{"compound": "Ag3VTe4", "space_group": "Pmn2_1, #31", "method": "HSE06+SOC", "remark": "doubtful", "theoretical width of the largest electronic gap close to EF [eV]": 0.733, "theoretical energy of the lowest unoccupied state relative to the highest occupied state [eV]": 0.733}
{"compound": "Ta2MoGa", "space_group": "P4/mmm, #123", "method": "rMS-RPBEl", "remark": "doubtful: it includes the strain energy of another functional's geometry", "formation energy per atom [eV per atom]": -0.19}
{"compound": "BeZnS2", "space_group": "I-42d, #122", "system": "neutral S vacancy, 32-atom simulation cell", "method": "DFT-HSE06", "theoretical width of the largest electronic gap close to EF [eV]": 2.894, "theoretical energy of the lowest unoccupied state relative to the highest occupied state [eV]": 2.894}
{"compound": "Pd7AuAl8", "space_group": "Cm", "method": "DFT-PBEsol", "mean atomic volume [Å3/atom]": 15.3}
{"compound": "MnFe6Ga6", "space_group": "Immm, #71", "system": "neutral Mn on the Ga site (6-fold site), 26-atom simulation cell", "method": "DFT (LDA)", "mean density of states in a window of roughly ±0.4 eV centred on EF [states/eV per atom]": 0.579, "spin polarisation near the Fermi level [%]": -20.98, "total magnetic moment per cell [μB]": 33.3, "maximum atom-resolved spin moment [μB]": 3.714}
{"compound": "Ba3Zn2Sn2", "space_group": "C2/m", "system": "Cs substituting for Ba (8-fold site), 1 in 12", "method": "DFT-r2SCAN", "unit-cell parameter a [angstrom]": 12.65, "b [angstrom]": 5.133, "unit cell dimension c [angstrom]": 8.208, "average nearest-neighbor distance at the 8-coordinate dopant site [angstrom]": 3.707, "ΔV_atom/V_atom [%]": 0.855}
{"compound": "Ag2CdSiS3Se(010) slab", "space_group": "Cm, #8", "system": "11.7 Å thick", "method": "HISS+SOC", "theoretical bandgap energy [eV]": 2.76}
{"compound": "MgZn5O6", "space_group": "Pm, #6", "system": "Ag substitutional on Zn (site 3 of 5), 1-in-10 replacement", "method": "DFT-HSE06", "total magnetic moment per cell [μB]": 1, "maximum atom-resolved spin moment [μB]": 0.311}